- hexagonal Ba5Al5Si [P-6m2], lanthanum replacing barium (5-fold site), 1 in 15: r2SCAN+SOC (remark: doubtful: it includes the strain energy of another functional's geometry) substitution energy -0.49 eV
- orthorhombic Cu2HgSiS2Se2 [Fmm2], indium replacing silicon, 1 in 4: PET-OMat-S (machine-learned potential) substitution energy 0.22 eV
- trigonal ZrTaNb4N6 [P3m1], antimony replacing niobium (site 4 of 4), 1 in 16: PET-OMAD-S (machine-learned potential) substitution energy 5.70 eV
- A15 Ta3Au, zinc replacing gold, 1 in 8: r2SCAN+rVV10 substitution energy 0.11 eV
- orthorhombic Zr3AlS [Cmcm], hafnium replacing zirconium (15-fold site), 1 in 18: DFT (r2SCAN) substitution energy 0.26 eV
- monoclinic Ge7S2Se2Te3 [Cm], antimony replacing germanium (site 6 of 7), 1 in 28: DFT (LDA) (remark: doubtful: it includes the strain energy of another functional's geometry) substitution energy 0.88 eV
- orthorhombic Mg2Zn5Te7 [Imm2], aluminum replacing zinc (site 2 of 3), 1 in 10: DFT (r2SCAN) (remark: doubtful) substitution energy 1.43 eV
- sinoite (disilicon dinitride oxide), iridium replacing silicon, 1 in 24: DFT (PBEsol) (remark: doubtful: the cell isn't fully relaxed) substitution energy 8.32 eV
- trigonal SiBi4Te7 [P-3m1], antimony replacing bismuth (site 1 of 2), 1 in 16: hybrid DFT (HSE06) (remark: doubtful: it includes the strain energy of another functional's geometry) substitution energy 0.27 eV
- tetragonal Ta2VO6 [P4_2/mnm], manganese replacing vanadium, 1 in 4: DFT (r2SCAN) (remark: not the ground state) substitution energy 0.74 eV
- hexagonal Cr4AuGeC2 [P-6m2], molybdenum replacing chromium (site 2 of 2), 1 in 16: PET-OMat-S (machine-learned potential) substitution energy 0.08 eV
- TaW3 [P4/mmm], Ti substituting for W (next to 8 W), 1 in 24: DFT (PBEsol) substitution energy -0.10 eV
- sudovikovite (platinum(IV) selenide), zirconium replacing platinum, 1 in 9: rVV10 substitution energy -1.84 eV
- tetragonal SrAgAl6 [P4/mmm], zinc replacing silver, 1 in 4: hybrid DFT (HSE06) substitution energy 0.29 eV
- tetragonal PdCuZnAl [P4mm], indium replacing zinc, 1 in 8: optB88-vdW (remark: doubtful: it includes the strain energy of another functional's geometry) substitution energy 0.49 eV
- InSiTe3 [P-31m], Bi substituting for Si, 1 in 6: r2SCAN+rVV10 substitution energy 1.27 eV